Simulation summary

RPBE on rescaled rev-vdW-DF2 geometries predicts that F in place of one Si atom 5.4 Å below the Si-terminated C49-TiSi2(021) surface (axes a < c < b) (remark: the same calculation in rev-vdW-DF2 missed its lab check on pure metals; the real surface would probably be partly covered by its own adatoms) has an E_f(F_Si) vs. HF(g) − 0.5 H2(g) and solid Si of 1.97 eV. rev-vdW-DF2 predicts that the θ-CuAl2(001) slab with one Si atom substituted at the Cu site 3.5 Å below its Al-terminated surface (remark: this method missed its lab check on pure metals; run without spin, though it may be magnetic) has a formation energy of substitutional Si on the Cu site (referenced to the elemental solids) of 0.98 eV. RPBE on rescaled rev-vdW-DF2 geometries predicts that Si in place of one N atom 4.8 Å below the N-terminated ε-TaN(10-11) surface (remark: the same calculation in rev-vdW-DF2 missed its lab check on pure metals) has a substitution energy (Si taken from solid Si, N returned to gaseous NH3 minus 3/2 H2) of 4.93 eV. rev-vdW-DF2 gives Ag in place of one Ru atom in the top plane of the Ru(10-10) surface (remark: this method missed its lab check on pure metals) a formation energy of substitutional Ag on the Ru site (referenced to the elemental solids) of 0.01 eV and a segregation energy E_seg with respect to the same type of site at a depth of 4.6 Å (negative if this site is favoured) of -1.72 eV. r2SCAN+rVV10 on rescaled rev-vdW-DF2 geometries predicts that the S_Ta defect 1.2 Å beneath the Si-terminated (10-12) surface of TaSi2 (off-site relaxation of S) (remark: the same calculation in rev-vdW-DF2 missed its lab check on pure metals; metastable, as the impurity lies lower away from the site) has a S-for-Ta substitutional energy with μ(S) = E(H2S, gas) − E(H2, gas) and μ(Ta) = E(solid Ta) per atom of 1.67 eV and a segregation energy E_seg with respect to the same type of site at a depth of 4.2 Å (negative if this site is favoured) of -2.76 eV. rev-vdW-DF2 gives substitutional W at a site 1.8 Å below the Rh(100) surface (remark: this method missed its lab check on pure metals) a formation energy of substitutional W on the Rh site (referenced to the elemental solids) of -1.39 eV and a segregation energy E_seg with respect to the same type of site at a depth of 3.7 Å (negative if this site is favoured) of -0.50 eV. r²SCAN predicts that Ni-site Rh in amorphous Ni50Ta50 (average over sites) (remark: not checked against measurements; a learned potential made the glass; only 2 sites gave a value) has an E_f of the substitutional defect relative to bulk Rh and bulk Ni of -0.33 eV. BEEF-vdW on rescaled rev-vdW-DF2 geometries gives one As-for-Si substitution 0.5 Å deep in tetragonal MoSi2(112) with Si termination (remark: the same calculation in rev-vdW-DF2 missed its lab check on pure metals) a ΔE for host + AsH3(g) → host with As in place of one Si + 3/2 H2(g) + Si(s) of -1.01 eV and a segregation energy E_seg with respect to the same type of site at a depth of 4.4 Å (negative if this site is favoured) of -1.02 eV. r2SCAN+rVV10 on rescaled rev-vdW-DF2 geometries gives one Cu-for-Si substitution 0.5 Å deep in tetragonal WSi2(112) with Si termination (remark: the same calculation in rev-vdW-DF2 missed its lab check on pure metals) a formation energy of substitutional Cu on the Si site (referenced to the elemental solids) of 0.33 eV and a segregation energy E_seg with respect to the same type of site at a depth of 4.4 Å (negative if this site is favoured) of -1.28 eV. PBEsol on r2SCAN geometries gives Nb on Ta's site in amorphous Ta4N5 (mean over sites) (remark: not checked against measurements; a learned potential made the glass) an E_f of the substitutional defect relative to bulk Nb and bulk Ta of -0.01 eV. rev-vdW-DF2 predicts that substitutional C at the Si site 0.6 Å below the Co/Si-terminated CoSi(100) surface (off-site relaxation of C) (remark: this method missed its lab check on pure metals; the clean slab may be magnetic) has a substitutional defect formation energy (μ_C from gaseous CH4 minus 2 H2, μ_Si from bulk solid Si) of 3.97 eV. BEEF-vdW on rescaled rev-vdW-DF2 geometries predicts that Ag in place of one Co atom 4.1 Å below the Al/Co-terminated CoAl(110) surface (remark: the same calculation in rev-vdW-DF2 missed its lab check on pure metals) has an E_sub (Ag from Ag(s), Co to FM Co(s)) of 2.16 eV. PBEsol on r2SCAN geometries gives Ti-site Ru in amorphous TiB2 (average over sites) (remark: not checked against measurements; a learned potential made the glass) an E_f of the substitutional defect relative to bulk Ru and bulk Ti of 1.18 eV. RPBE on rescaled rev-vdW-DF2 geometries gives the Si-terminated CoSi2(111) slab with O substituted at one Si site 6.1 Å below the surface (off-site relaxation of O) (remark: the same calculation in rev-vdW-DF2 missed its lab check on pure metals; the thin clean slab is slightly more stable with its upper planes slid; in this small cell a structure with slid planes lies lower) an O-for-Si substitutional energy with μ(O) = E(H2O, gas) − E(H2, gas) and μ(Si) = E(solid Si) per atom of 3.05 eV. r2SCAN+rVV10 on rescaled rev-vdW-DF2 geometries gives Ru/Si-terminated RuSi(110) (CsCl structure) with one Si atom at a depth of 4.2 Å replaced by Ag (remark: the same calculation in rev-vdW-DF2 missed its lab check on pure metals) a formation energy of substitutional Ag on the Si site (referenced to the elemental solids) of 3.09 eV. r2SCAN+rVV10 on rescaled rev-vdW-DF2 geometries gives the Al-terminated Al3Ta(110) slab with one Ti atom substituted for Al in its uppermost atomic plane (remark: the same calculation in rev-vdW-DF2 missed its lab check on pure metals) a formation energy of substitutional Ti on the Al site (referenced to the elemental solids) of 1.18 eV and a segregation energy E_seg with respect to the same type of site at a depth of 5.3 Å (negative if this site is favoured) of 0.51 eV. rev-vdW-DF2 gives Co(0001) (FM state) with Hf on one Co site 1.9 Å deep (remark: this method missed its lab check on pure metals) an E_sub (Hf from Hf(s), Co to FM Co(s)) of -0.10 eV and a segregation energy E_seg with respect to the same type of site at a depth of 4.0 Å (negative if this site is favoured) of -0.08 eV. RPBE on rescaled rev-vdW-DF2 geometries gives the Si-terminated IrSi(011) slab with Mo substituted at one Si site 4.5 Å below the surface (axis convention b < a < c) (remark: the same calculation in rev-vdW-DF2 missed its lab check on pure metals; a whole plane shifted sideways, so it may depend on the slab's size) a formation energy of substitutional Mo on the Si site (referenced to the elemental solids) of 2.07 eV. BEEF-vdW on rescaled rev-vdW-DF2 geometries gives In_Ni in δ-Ni2Si(100) (Ni-terminated, 4.4 Å below the surface) (axis convention b < a < c) (remark: the same calculation in rev-vdW-DF2 missed its lab check on pure metals; the clean slab may be magnetic) an E_f(In_Ni) vs. InH3(g) − 3/2 H2(g) and FM solid Ni of 0.64 eV. BEEF-vdW on rescaled rev-vdW-DF2 geometries gives the Si-terminated NiSi2(111) slab with Ru substituted at one Si site 4.6 Å below the surface (off-site relaxation of Ru) (remark: the same calculation in rev-vdW-DF2 missed its lab check on pure metals) a formation energy of substitutional Ru on the Si site (referenced to the elemental solids) of -0.04 eV. BEEF-vdW on rescaled rev-vdW-DF2 geometries gives a single O_Si defect in the first atomic layer of Ni/Si-terminated NiSi(010) (cell edges b₀ < a₀ < c₀, O sits off the site in the optimized structure) (remark: the same calculation in rev-vdW-DF2 missed its lab check on pure metals; a host atom moved far off its site) an O-for-Si substitutional energy with μ(O) = E(H2O, gas) − E(H2, gas) and μ(Si) = E(solid Si) per atom of 0.66 eV and a segregation energy E_seg with respect to the same type of site at a depth of 5.0 Å (negative if this site is favoured) of -2.34 eV. r2SCAN+rVV10 on rescaled rev-vdW-DF2 geometries predicts that Ge-doped stepped Mo(321) (one dopant atom on the Mo site 0.7 Å below the surface) (remark: the same calculation in rev-vdW-DF2 missed its lab check on pure metals) has a formation energy of substitutional Ge on the Mo site (referenced to the elemental solids) of -1.52 eV and a segregation energy E_seg with respect to the same type of site at a depth of 4.0 Å (negative if this site is favoured) of -1.60 eV. rev-vdW-DF2 gives molybdenum replacing one host atom in the outermost plane of the tungsten (110) surface (remark: this method missed its lab check on pure metals) a formation energy of substitutional Mo on the W site (referenced to the elemental solids) of -0.18 eV and a segregation energy E_seg with respect to the same type of site at a depth of 4.4 Å (negative if this site is favoured) of -0.15 eV. r2SCAN+rVV10 on rescaled rev-vdW-DF2 geometries gives Ti substituting for one Al atom in the top layer of Al/Ir-terminated IrAl(110) (remark: the same calculation in rev-vdW-DF2 missed its lab check on pure metals) a formation energy of substitutional Ti on the Al site (referenced to the elemental solids) of -0.01 eV and a segregation energy E_seg with respect to the same type of site at a depth of 4.4 Å (negative if this site is favoured) of 0.00 eV.